Computed values

Calculations on the recoil ejection of C from the surface of bare 4H-SiC(11-20) (carbon at a depth of 1.56 Å from the slab's highest atom, attached through 4 C–Si bonds, recoiling perpendicularly outward, 0 K, 1.07 nm² cell) with r2SCAN molecular dynamics (remark: not checked against measurements) yield an outward kinetic energy of escaped carbon (estimated, 17.77 eV recoil) of 0.58 eV, an outward kinetic energy of escaped carbon (estimated, 18.3 eV recoil) of 1.19 eV and an outward kinetic energy of escaped carbon (estimated, 21.05 eV recoil) of 4.60 eV.
With HSE06 on r2SCAN geometries, we obtain for an O atom (neighbours In at 2.03 Å (which has 5 O), Ga at 2.08 Å (5 O), In at 2.26 Å (6 O), In at 2.33 Å (6 O); 2.65 Å from the defect) at an O vacancy holding one H (charge -1; as H on metal; the missing O was bonded to 2 In and 1 Ga; nearest metals Ga at 1.8 Å, In at 2.0 Å, In at 2.4 Å, In at 3.4 Å and In at 3.5 Å) in a-In-Ga-O (cation ratio In:Ga = 2:1) (remark: such values missed their lab check; a learned potential made the glass; it may ionize in a larger cell; metals trap two of the electrons, and in HSE06 such forms are almost never as stable as charge +1; includes a lasting rearrangement of the glass) a ¹⁷O NMR quadrupolar coupling parameter C_Q of 4.37 MHz and an asymmetry η$_Q$ of the quadrupole coupling tensor of 0.07.
Calculations on the reaction Ga(OCH3)* + Cl* + CH3OH(g) → Ga(OCH3)2* + HCl(g) at a top Ga atom (originally bonded to 3 N and 2 Cl) on GaN(0001) with 3 Cl per 4 outermost Ga atoms (periodic surface cell, 1.05 nm² in area) with rev-vdW-DF2//r2SCAN+rVV10 (remark: not checked against measurements; a state may be metastable; the polar slab has an unscreened field) yield a ligand-uptake reaction energy of 0.17 eV.
With HSE06 on r2SCAN+rVV10 geometries, we obtain for vacancy-compensated Nd-doped Pca2₁ ZrO$_2$, Nd on 6.25% of cation sites and vacancies on 1.56% of O sites ((111) film, -2% epitaxial strain, one Zr$_{30}$Nd$_2$O$_{63}$ SQS supercell) (remark: not checked against measurements; 4f levels left out) a calculated electronic band gap (counting any defect levels) of 5.1 eV.
With optB88-vdW//rev-vdW-DF2, we obtain for the reaction Si3H8* → SiH3SiH2* + SiH3* on Ni-terminated δ-Ni2Si(100) (axes b < a < c) precovered with 5.7 Cl per nm² (slab area 1.05 × 10⁻¹⁴ cm² per cell) (remark: the same calculation in rev-vdW-DF2 missed its lab check on clean surfaces' barriers; only an estimate, as no saddle converged) an E$_{TS}$ relative to the gas-phase reactant of -0.59 eV.
With HSE, we obtain for Au on Al's site in alpha-Al2O3 in R-3c (net spin 1 μB at charge -1 and 0 μB at charge -2) (remark: such values missed their lab check) a FWHM at 0 K of the luminescence from electron capture by a centre of charge -1 of 0.61 eV and an emission FWHM at 0 K for hole capture in charge state -2 of 0.55 eV.
Calculations on tetragonal (P42/nmc) ZrO2 with Ba on 3.12% of the cation sites and Ta on 6.25% of the cation sites (stress-free, one quasi-random Zr29Ta2BaO64 cell) with HSE06 on r2SCAN+rVV10 geometries (remark: not checked against measurements) yield a calculated electronic band gap (counting any defect levels) of 5.3 eV.
With PBEsol on HSE06 geometries, we obtain for a defect pair of Hf-site Y and interstitial Li in m-hafnia (q = -1, S = 1/2, approximately C1 symmetry) (remark: this charge is never the stable one) a total spin population on the Hf atoms of 0.62 electrons, a total spin population on the Li atoms of 0.01 electrons, a total spin population on the O atoms of 0.37 electrons and a total spin population on the Y atoms of 0.00 electrons.
With ωB97M-V//ωB97X-D3(BJ), we obtain for the reactant complex of the gas-phase reaction Mo(MeCp)(CO)(NO) + Si(OH)(OSiH3)3 → MoH(OSi(OSiH3)3)(MeCp)(CO)(NO) (singlet; second reactant: a molecular model of a lone silanol; surface modeled: silica) (remark: not checked against measurements) an enthalpy at 298 K with respect to the infinitely separated reactants of -170.7 kJ/mol.
With PBEsol ΔSCF on r2SCAN+rVV10 geometries, we obtain for a C atom (in C6H18HfN3; bonded to 3 H and N; one of 6 alike) of the adsorbed product of the step Hf(NMe2)4 → Hf(NMe2)3* + NMe2* on pristine p(2×2)-reconstructed Ge(100) with buckled dimers (surface concentration Γ = 0.78 nm⁻²) (remark: not checked against measurements; the product may have lower forms) a core-level C 1s binding-energy shift relative to C bonded to 3 H and N in gaseous Hf(NMe2)4, a mean over 8 such atoms of -0.40 eV.
With PBEsol + Landauer transport, we obtain for the Mo-decorated Σ3(111)/[1-10] coherent twin GB in fcc-Rh (substitutional at Rh site, 1.33 solute atoms/nm²) (remark: the same calculation in r2SCAN missed its lab check on pure metals' clean boundaries; may not be converged) a change in specific resistance relative to the clean grain boundary of 0.0544 fΩ m², an area-normalized resistance of 0.132 fΩ m², an average probability of electron reflection of 22.6 % and an area-normalized Landauer conductance of 1.704 ×10¹⁵ S/m².
With r2SCAN ΔSCF on r2SCAN+rVV10 geometries, we obtain for a surface Ti atom (bonded to 5 N, and to Cl of the adsorbate; 0.1 Å below the adsorbate-free surface's top heavy atom; one of 3 alike) beside the adsorbed product of the step ZrCl4 → ZrCl3* + Cl* on bare (100) face of TiN (surface concentration Γ = 0.86 nm⁻²) (remark: its lab check passed, but had no case like this; its calibration, in a metal, may not carry over; the product may have lower forms) a Ti 2p3/2 BE (vs. E$_F$, one-point calibration to experiment) of 454.79 eV.
With DD-RSH-CAM, we obtain for interstitial K in MgZn3Se4 in P-43m (an ordered alloy) a d$_{NN}$(K–Mg) at q = +1 of 2.78 Å.
Calculations on perovskite BaTiO3 with 1 Mg for Ti and 1 O vacancy in 8 formula units (lowest arrangement found, stress-free, space group Cm) with GGA-PBEsol (remark: not checked against measurements) yield a lowest zone-centre optical mode frequency (39-atom cell, LO–TO splitting neglected) of 92 cm^-1 and a highest Γ-point optical phonon frequency (39-atom cell, without LO-TO splitting) of 852 cm^-1.
Calculations on the cleavage of the Sc–N bond by HCl in water for the Sc(OH)$_2$(H$_2$O)-NHSc(OH)$_2$(H$_2$O) cluster model of ScN (3 more waters included explicitly, 1 mol dm⁻³ etchant with its components already associated, metal first takes up the new ligand) with ωB97M-V/SMD//B3LYP-D4 (remark: this method missed its lab check; the metal has fewer neighbors than in many solids, so may react far more easily than its film; the metal may hold too few waters; ωB97M-V's barriers on metals are below measured ones; forms with a further bridge, which can be much lower, were left out) yield a base-10 logarithm of the per-bond Eyring rate in s⁻¹ at 25 °C and a pre-associated etchant concentration of 1 mol L⁻¹ of 1.0.
With r²SCAN, we obtain for Mn on Al's site at the Al core of the 90° Shockley partial in AlAs in F-43m (Burgers vector 1/6⟨112⟩, line along ⟨110⟩, glide plane (111), core structure: glide set, with the double-period reconstruction, one defect per 16.1 Å of line) (remark: this method missed its lab check in Si) a defect–dislocation binding energy for q = 0, positive for attraction of 0.95 eV.